- Co4Pt4Ni5Rh (Pm): DFT-PBEsol average distance from Ni to its 12 nearest neighbors 2.580 Å, average distance from Rh to its 12 nearest neighbors 2.615 Å
- Li3Nb2VCo3Al3 (Cc): DFT-HSE06 average volume per atom 13 Å^3/atom
- CdMg3Se4 (P-43m), neutral Cd antisite on the Mg site, 32-atom cell, from the pure elements: AM05 (remark: doubtful: it includes the strain energy of another functional's geometry) E_f 1.2 eV
- HfTiN2 (R-3m), (11-20) surface, 6.2 Å film: DFT-PBEsol D(E) averaged from about 0.2 eV below to about 0.2 eV above E_F 0.503 states/eV per atom